DFT results

| Crystal | Case | Method | Remark | Result |
|---|---|---|---|---|
| H interstitial at SiO<sub>2</sub>/4H-SiC interfaces on the two polar faces | 4.7 Å into the 4H-SiC from interface 2, the C face, (000-1), of 4H-SiC against SiO2, bonded to 1 C + 1 Si at charge +1, bonded to 3 Si at charge -1 | HSE06 | one site in one model; a metastable level; this method missed its lab check; includes rebonding | vertical transition level for charge 0 to +1 above the VBM of 4H-SiC -0.15 eV; reorganisation energy released in charge state +1 after vertical charge transition from 0 2.51 eV; ΔQ = (Σ m<sub>i</sub> ΔR_i²)^½ between charge states +1 and 0 3.0 amu^½ Å |
| near-interface O vacancy in Al<sub>2</sub>O<sub>3</sub>/4H-SiC(0001) | 0.8 Å into the amorphous Al2O3 from interface 1, the Si face, (0001), of 4H-SiC against Al2O3, at a site bonded to 1 Al + 1 Si | HSE06 | one site in one model; a metastable level; includes a wider rearrangement of the stack; this method missed its lab check; includes rebonding | vertical transition level for charge +1 to 0 above the VBM of 4H-SiC 2.52 eV; reorganisation energy released in charge state 0 after vertical charge transition from +1 1.48 eV; vertical transition level for charge 0 to +1 above the VBM of 4H-SiC -0.23 eV; reorganisation energy released in charge state +1 after vertical charge transition from 0 1.27 eV; ΔQ = (Σ m<sub>i</sub> ΔR_i²)^½ between charge states +1 and 0 11.7 amu^½ Å |